DFT results

Calculations on a P atom (bonded to 3 O and C) of intact adsorbed BuPO3H2 on bare Mo(110) (coverage 0.65 per nm²) with PBEsol ΔSCF on r2SCAN+rVV10 geometries (remark: not checked against measurements) yield a core-level P 2p3/2 binding-energy shift (relative to P bonded to 3 O and C in gaseous BuPO3H2, after adding the adsorbate-free surface's work function) of -0.20 eV.